Computed values

We ran r2SCAN meta-GGA on Sn2AlAu8 (#12) and found that its absorption cross section per particle volume (C_abs/V) for a small sphere immersed in water, 400 to 700 nm is 16 μm²/μm³ and its absorption cross section per particle volume (C_abs/V) for a small sphere immersed in water, 700 to 1350 nm is 2.6 μm²/μm³.
When IrPd2Te2 (#72) is calculated with r2SCAN meta-GGA, the absorption cross section per particle volume (C_abs/V) for a small sphere immersed in water, 400 to 700 nm is 16 μm²/μm³ and the absorption cross section per particle volume (C_abs/V) for a small sphere immersed in water, 700 to 1350 nm is 5.1 μm²/μm³.
We ran r²SCAN+rVV10 on In3SnBi2 (C2/c) and found that its absorption cross section per particle volume (C_abs/V) for a small sphere immersed in water, 400 to 700 nm is 7.1 μm²/μm³ and its absorption cross section per particle volume (C_abs/V) for a small sphere immersed in water, 700 to 1350 nm is 2.2 μm²/μm³.
We ran r2SCAN meta-GGA on Mo3Ta4 (#139) and found that its absorption cross section per particle volume (C_abs/V) for a small sphere immersed in water, 400 to 700 nm is 12 μm²/μm³ and its absorption cross section per particle volume (C_abs/V) for a small sphere immersed in water, 700 to 1350 nm is 5.4 μm²/μm³.
When 1T-Nb2CS2 (P-3m1) is calculated with r²SCAN+rVV10, the absorption cross section per particle volume (C_abs/V) for a small sphere immersed in water, 400 to 700 nm is 11 μm²/μm³ and the absorption cross section per particle volume (C_abs/V) for a small sphere immersed in water, 700 to 1350 nm is 11 μm²/μm³.
We ran r2SCAN meta-GGA on NaCl-type thulium arsenide and found that its absorption cross section per particle volume (C_abs/V) for a small sphere immersed in water, 400 to 700 nm is 12 μm²/μm³ and its absorption cross section per particle volume (C_abs/V) for a small sphere immersed in water, 700 to 1350 nm is 3.4 μm²/μm³.
We ran r2SCAN meta-GGA on Y3Mg3IrCuAg (P-6) and found that its absorption cross section per particle volume (C_abs/V) for a small sphere immersed in water, 400 to 700 nm is 22 μm²/μm³ and its absorption cross section per particle volume (C_abs/V) for a small sphere immersed in water, 700 to 1350 nm is 5.5 μm²/μm³.
When RuCoTiSi (#216) is calculated with r2SCAN meta-GGA, the absorption cross section per particle volume (C_abs/V) for a small sphere immersed in water, 400 to 700 nm is 5.5 μm²/μm³ and the absorption cross section per particle volume (C_abs/V) for a small sphere immersed in water, 700 to 1350 nm is 3.1 μm²/μm³.